Task: estimate the r²SCAN+rVV10 result for S4 Sn1 Sr2 (Ama2).
Answer: shear modulus of elasticity 19.4 GPa, E 49.8 GPa, Poisson's ratio 0.28, volumetric mass density 3.75 g/cm^3, bulk modulus B 36.6 GPa and universal anisotropy factor AU 0.34
As measured, S4 Sn1 Sr2 (orthorhombic) has a density of 3.66 g/cm³ (calculated from larger X-ray cell).